{"compound": "famatinite-type Cu3SbSe4", "method": "PBE", "remark": "doubtful: the average over energy may be far from the value at the Fermi level itself, and can even change the other way", "near-Fermi-level density of states (DOS, window half-width ≈ 0.4 eV) [states/eV per atom]": 0.434}
{"compound": "Si5C3Ge2", "space_group": "Cm", "method": "TPSS", "near-Fermi-level density of states (DOS, window half-width ≈ 0.4 eV) [states/eV per atom]": 0.201}
{"compound": "delta-TiH2", "space_group": "Fm-3m", "system": "Fe_Ti center, 1/8 substitution", "method": "WC", "near-Fermi-level density of states (DOS, window half-width ≈ 0.4 eV) [states/eV per atom]": 0.436, "spin polarisation near the Fermi level [%]": -21.88, "net spin magnetization integrated over the cell [μ_B]": 1.454, "maximum spin magnetic moment on a single atom [μ_B]": 1.692}
{"compound": "SrCu2Sb2", "space_group": "P4/nmm", "system": "Au_Cu center (5-fold site), with 25% gold", "method": "PBEsol", "near-Fermi-level density of states (DOS, window half-width ≈ 0.4 eV) [states/eV per atom]": 0.285}
{"compound": "SnGe3", "space_group": "P63mc", "system": "neutral Ge-on-Sn antisite, 32-atom cell", "method": "revPBE", "near-Fermi-level density of states (DOS, window half-width ≈ 0.4 eV) [states/eV per atom]": 0.074}
{"compound": "TaNb", "space_group": "P4/nmm", "method": "PBE", "near-Fermi-level density of states (DOS, window half-width ≈ 0.4 eV) [states/eV per atom]": 1.363}
{"compound": "InGaNSb", "space_group": "R3m", "system": "Co substituting for Ga, 1 in 7", "method": "r2SCAN", "remark": "doubtful", "near-Fermi-level density of states (DOS, window half-width ≈ 0.4 eV) [states/eV per atom]": 0.179}
{"compound": "Cu3Al", "space_group": "P4/mmm", "system": "Sn substituting for Al, 1 in 8", "method": "PBE", "near-Fermi-level density of states (DOS, window half-width ≈ 0.4 eV) [states/eV per atom]": 0.295}
{"compound": "Pt3S2Se4", "space_group": "P-3m1", "method": "GFN1-xTB (tight binding)", "near-Fermi-level density of states (DOS, window half-width ≈ 0.4 eV) [states/eV per atom]": 0.295}
{"compound": "VSiC2", "space_group": "P3m1", "system": "P_C center (next to 1 Si and 3 V), with 25% phosphorus", "method": "PBEsol", "near-Fermi-level density of states (DOS, window half-width ≈ 0.4 eV) [states/eV per atom]": 0.621, "spin polarisation near the Fermi level [%]": 3.30, "net spin magnetization integrated over the cell [μ_B]": 0.413, "maximum spin magnetic moment on a single atom [μ_B]": 0.225}
{"compound": "MnB2", "space_group": "P6/mmm", "method": "LDA", "near-Fermi-level density of states (DOS, window half-width ≈ 0.4 eV) [states/eV per atom]": 0.341, "maximum spin magnetic moment on a single atom [μ_B]": 1.995, "measured": "ordered moment 2.6 μB (for Mn, 77 K)"}
{"compound": "CsHg2", "space_group": "Fd-3m", "system": "V_Cs^{×} center, 24-atom simulation cell", "method": "revTPSS", "remark": "doubtful", "near-Fermi-level density of states (DOS, window half-width ≈ 0.4 eV) [states/eV per atom]": 0.630}